Calculations on SnSiGe2 (P-4m2) with SOGGA11 yield a density of states within about 0.4 eV of the Fermi level of 0.111 states/eV per atom, a highest zone-centre vibration of the computed cell of 361.9 cm⁻¹ and an energy of mixing from SiGe and SnGe in the F-43m structure of 44.50 meV/atom. Calculations on 9R-BaRuO3 (R-3m) (under uniaxial strain of -3.6% in the [11-20] direction) with vdW-DF3-opt1 (remark: doubtful: the average over energy may be far from the value at the Fermi level itself, and can even change the other way) yield a density of states within about 0.4 eV of the Fermi level of 0.587 states/eV per atom. With r2SCAN, we obtain for orthorhombic ordered ZrVAl0.75Ga0.25 (Amm2) a density of states within about 0.4 eV of the Fermi level of 0.952 states/eV per atom. With r²SCAN+rVV10+SOC, we obtain for rhombohedral intermetallic Ni5AuSn6 (R-3) (pressure: 8 GPa) a density of states within about 0.4 eV of the Fermi level of 0.415 states/eV per atom. Calculations on ZrRu6Si4 (P-6m2) with AM05 yield a density of states within about 0.4 eV of the Fermi level of 0.849 states/eV per atom. Calculations on monoclinic ordered Al0.25In0.75Te2 (Cm) with optPBE-vdW yield a density of states within about 0.4 eV of the Fermi level of 0.248 states/eV per atom. With PBEsol, we obtain for hexagonal intermetallic Fe5Co (P-62m) a density of states within about 0.4 eV of the Fermi level of 1.366 states/eV per atom, a highest zone-centre vibration of the computed cell of 349.1 cm⁻¹ and an energy of mixing from Co and Fe in the P63/mmc structure of 20.65 meV/atom. Calculations on hexagonal intermetallic SrAgAuAl3 (P63/mmc) with PBEsol yield a density of states within about 0.4 eV of the Fermi level of 0.310 states/eV per atom, a shear modulus (Hill average) of 47.28 GPa, a Young's modulus (Hill average) of 119.2 GPa, a highest zone-centre vibration of the computed cell of 371.2 cm⁻¹, an energy of mixing from SrAg2Al3 and SrAu2Al3 in the P6/mmm structure of 0.371 meV/atom and a Poisson's ratio (Hill average) of 0.261. With r2SCAN, we obtain for rhombohedral platinum carbide Pt3C (R-3c) a density of states within about 0.4 eV of the Fermi level of 0.447 states/eV per atom. With PBEsol, we obtain for orthorhombic intermetallic CrPd2Zn (Fmmm) a density of states within about 0.4 eV of the Fermi level of 0.671 states/eV per atom, a shear modulus (Hill average) of 66.45 GPa, a Young's modulus (Hill average) of 175.2 GPa, a highest zone-centre vibration of the computed cell of 248.4 cm⁻¹, a largest spin moment on one atom of 3.130 μB and a Poisson's ratio (Hill average) of 0.318. Calculations on tetragonal iron cobalt gallium carbide FeCo2GaC (P4/mmm) with PBEsol yield a density of states within about 0.4 eV of the Fermi level of 0.888 states/eV per atom, a spin polarisation near the Fermi level of -17.54 %, a highest zone-centre vibration of the computed cell of 816.8 cm⁻¹ and a largest spin moment on one atom of 0.411 μB. Calculations on monoclinic Y4Zr2CN5 (C2/m) with r2SCAN yield a density of states within about 0.4 eV of the Fermi level of 0.148 states/eV per atom, a highest zone-centre vibration of the computed cell of 598.9 cm⁻¹ and an energy of mixing from Y2ZrN3 and Y2ZrC3 in the P-3m1 structure of -3.115 meV/atom. Calculations on ScPt2Pd (P4/mmm) with PBEsol yield a density of states within about 0.4 eV of the Fermi level of 0.684 states/eV per atom and a highest zone-centre vibration of the computed cell of 237.9 cm⁻¹. Calculations on tetragonal titanium selenide TiSe (P4/mmm) with LDA yield a density of states within about 0.4 eV of the Fermi level of 0.864 states/eV per atom. Calculations on trigonal intermetallic Ta2NbRh9 (P-3m1) with PBEsol yield a density of states within about 0.4 eV of the Fermi level of 0.589 states/eV per atom, a shear modulus (Hill average) of 171.1 GPa, a Young's modulus (Hill average) of 429.1 GPa, an elastic constant C11 of 542.7 GPa, an elastic constant C12 of 178.2 GPa and an elastic constant C13 of 152.1 GPa. Calculations on Mg2Zn3Al (R-3m) with vdW-DF yield a density of states within about 0.4 eV of the Fermi level of 0.314 states/eV per atom. With sX-LDA, we obtain for cubic molybdenum aluminum germanide Mo6AlGe (Pm-3) a density of states within about 0.4 eV of the Fermi level of 0.446 states/eV per atom. In the lab, Au (Fm-3m) shows a plasma energy of 9.06 eV (Drude fit to measured dielectric function). With r2SCAN, we obtain for tetragonal Au (I4/mmm) (remark: doubtful: it relaxed to a cell whose proportions differ from the given one's by over 8%) a density of states within about 0.4 eV of the Fermi level of 0.266 states/eV per atom, a Drude plasma energy (mean over directions) of 9.212 eV and a resistivity times mean free path, ρλ (mean over directions) of 8.542 10⁻¹⁶ Ω m². With PBEsol, we obtain for Au3Sn6BiSb2 (C2/m) (-0.75% uniaxial strain along [001]) a density of states within about 0.4 eV of the Fermi level of 0.465 states/eV per atom. Calculations on tetragonal intermetallic Mg6NiPtPd4 (I4/mmm) (under uniaxial strain of -0.8% in the [001] direction) with PBEsol yield a density of states within about 0.4 eV of the Fermi level of 0.307 states/eV per atom, an energy relative to the unstrained cell of 0.206 meV/atom and a uniaxial stress, positive in tension of -0.495 GPa. With TPSS, we obtain for A15 Nb3Pt (Pm-3n) a density of states within about 0.4 eV of the Fermi level of 1.103 states/eV per atom. With mBEEF, we obtain for tetragonal tantalum carbide Ta3C2 (P4/mbm) a density of states within about 0.4 eV of the Fermi level of 0.385 states/eV per atom. With HSE06, we obtain for rhombohedral intermetallic Ti3NbCu2Al6 (R3m) a density of states within about 0.4 eV of the Fermi level of 0.535 states/eV per atom and an energy of mixing from Nb2CuAl3 and Ti2CuAl3 in the R-3m structure of 31.21 meV/atom. Calculations on hexagonal intermetallic Li3Lu3Zn2Ag (P-62m) with vdW-DF-cx yield a density of states within about 0.4 eV of the Fermi level of 0.840 states/eV per atom. With HSE12, we obtain for monoclinic zirconium palladium platinum silicide Zr4PdPtSi4 (C2/m) a density of states within about 0.4 eV of the Fermi level of 0.390 states/eV per atom and an energy of mixing from Zr2PtSi2 and Zr2PdSi2 in the Immm structure of -1.748 meV/atom. Calculations on ZrIr2Co (C2/m) with HSE06 (remark: doubtful: the cells may be in different spin or electronic states, so their differences needn't come from the stated change) yield a density of states within about 0.4 eV of the Fermi level of 0.499 states/eV per atom. Calculations on delta-HfN with TM yield a density of states within about 0.4 eV of the Fermi level of 0.295 states/eV per atom. Calculations on tetragonal intermetallic Pt2Cu5Ag (I4/mmm) with HSE06 yield a density of states within about 0.4 eV of the Fermi level of 0.236 states/eV per atom and a highest zone-centre vibration of the computed cell of 238.9 cm⁻¹. Calculations on tetragonal intermetallic Pd5Al7 (I4mm) with HSE03 yield a density of states within about 0.4 eV of the Fermi level of 0.286 states/eV per atom. Calculations on trigonal tantalum niobium sulfide TaNb5S6 (P-31m) with LDA yield a density of states within about 0.4 eV of the Fermi level of 0.590 states/eV per atom. With HISS, we obtain for ZrTi2CuCd2 (I4/mmm) (on the lattice of ZrTi2CuIn2) a density of states within about 0.4 eV of the Fermi level of 0.432 states/eV per atom, a spin polarisation near the Fermi level of 5.68 % and a largest spin moment on one atom of 1.487 μB. With PBEsol, we obtain for monoclinic intermetallic Nb4Co3Ir5 (P2/m) a density of states within about 0.4 eV of the Fermi level of 1.312 states/eV per atom, a spin polarisation near the Fermi level of -9.19 % and a highest zone-centre vibration of the computed cell of 350.4 cm⁻¹.